First-principles data

monoclinic HfO2, N_{O}-Zr_{Hf} complex, charge +2, spin 1/2, on the O site with 3 Hf at a mean 2.08 Å, about C1 symmetry, nucleus: Hf with 7 O at 2.03 to 2.26 Å, 3.1 Å from the atom with the most spin; r²SCAN on HSE06 geometries (remark: the isotropic part lacks core polarization); ¹⁷⁷Hf isotropic hyperfine parameter a_iso 26.1 MHz; dipolar ¹⁷⁷Hf hyperfine coupling constant T (A∥ = a_iso + 2T) 2.58 MHz